DFT results

optB88-vdW//r2SCAN+rVV10 gives the reaction O-H* + MoO2Cl2 → O-MoOCl2(OH)* on GaN(0001) with 75% of the surface Ga atoms bearing OH and 25% bearing H₂O (simulation cell cross-section 1.05 nm²) (remark: r2SCAN+rVV10 missed its lab check on barriers; includes a rearrangement of the surface; other bonds change too; the polar slab has an unscreened field; the slab has a lower form) an energy barrier with respect to the adsorbed state of 0.67 eV.
transition-state theory on rev-vdW-DF2//r2SCAN+rVV10 gives the reaction O-H* + Co(iPr-amd)2 → O-Co(iPr-amd)* + HiPr-amd (Co(iPr-amd)2 = bis(N,N'-diisopropylacetamidinato)cobalt) at a full inhibitor layer of (dimethylamino)trimethylsilane (bound by SiMe3(NMe2) + H* → SiC3H9* + C2H7N; 0.7 per nm²) on methylated amorphous SiO2 (a model of SiOCH), with 2.8 Si-CH3 and 1.4 OH per nm² (1.45 nm² cell, gas at 10 Pa) (remark: not checked against measurements; its electronic state is in doubt; one patch of a glass that a learned potential made; the slab may have a lower form; with estimated vibrations) an E_a,des of the gaseous product at 250 °C (Arrhenius) of 1.02 eV and a base-10 logarithm of the product desorption rate constant in s⁻¹ at 250 °C of 9.7.
r2SCAN+rVV10 predicts that the reaction Mo(cht)(CO)3 → Mo(cht)(CO)2* + CO* (Mo(cht)(CO)3 = tricarbonyl(cycloheptatriene)molybdenum) on clean c-TaN(100), distorted (simulation cell cross-section 1.54 nm²) (remark: not checked against measurements; a structure isn't fully relaxed; the ideal slab's distortion is peculiar to this cell) has a ΔE, separated reactants → adsorbed products, annealed surface of -3.10 eV.
r2SCAN+rVV10 predicts that the reaction C4H7O* + H2 → butanal + H* at a full inhibitor layer of butanal (bound by butanal → C4H7O* + ½ H2; 5.4 per nm²) on clean (111) surface of platinum (simulation cell cross-section 1.67 nm²) (remark: an unconfirmed saddle) has a lower bound on the magnitude of the imaginary vibrational frequency at the transition state of 490 cm⁻¹ and a ZPE correction to E_TS (reference: separated reactants) of 0.09 eV.